First-principles data

Crystal & Symmetry & Case & Method & Remark & Result \\
\hline
GaSb & F-43m, No. 216 & lattice Sb atom given an initial recoil energy, E_recoil = 13.1 eV, single run, T = 0 K, N = 144 atoms, CN = 4 (Ga), PKA direction [0.75 0.4 1], 54° off the PKA→Ga bond vector, impact parameter b = 1.4 Å to Sb 4.1 Å ahead & HSE06 on r2SCAN geometries & not checked against measurements & stored energy of the relaxed damage 1.55 eV \\
WS2 & - & lattice S atom given an initial recoil energy, 2H polytype (3 W neighbours), 150-atom box at 0 K on the r2SCAN+rVV10 lattice, knock-on velocity parallel to [-0.18 -0.82 1 0.12], 50° from head-on at a bonded neighbour, clearing the W atom 3.9 Å ahead by 0.8 Å & r2SCAN molecular dynamics & not checked against measurements & E_stored (relaxed defects, E_PKA = 11.9 eV) 6.18 eV \\